Simulation summary

Crystal	Symmetry	Case	Method	Remark	Result
YNi4Sn6	I-42m	(001) surface, 9.3 Å film	r²SCAN+rVV10	-	density of states within about 0.2 eV of the Fermi level 0.553 states/eV per atom
LaRuCoB₂	I4̄m2	-	BEEF-vdW	-	density of states within about 0.2 eV of the Fermi level 0.332 states/eV per atom
CrMo₂CN₂ (112̄0) surface	P6̄m2	4.2 Å film	PBEsol+DMFT	-	largest lasting moment of a d shell in the paramagnet 0.744 μB; largest instantaneous moment of a d shell 2.096 μB; mass enhancement of the quasiparticles 1.352
Co₄ZnGa₃	P4/mmm	neutral V_Co defect (next to 8 Ga), 32-atom cell, from the pure elements	PBEsol	-	defect formation energy 0.61 eV
RbKZn₂P₂	P3̄m1	-	PBEsol+D3	doubtful: it includes the strain energy of another functional's geometry	energy of formation -0.44 eV/atom
Mg₂Nb₂O₇ (110) surface	C2/m	10.4 Å film	HSEsol	-	theoretical band gap 4.78 eV
Mg₂Y₃Au₃In	Cm	-	r2SCAN	-	lattice constant a 7.652 Å; lattice constant b 13.10 Å; lattice constant c 4.071 Å
CaCu2O3	Pmmn	In substituting for Ca, 1 in 8	r²SCAN+rVV10+SOC	doubtful: it includes the strain energy of another functional's geometry	substitution energy 3.12 eV